Compound, Space group, Method, Remark, Density [g/cm³], Mean distance to the nearest neighbour [Å], Lattice constant a [Å], Lattice constant b [Å], Lattice constant c [Å], Β of the conventional cell [°]
CaFeCl5, C2/c, DFT-r2SCAN, not the ground state, 2.507, 2.415, 10.93, 7.751, 9.389, 114.6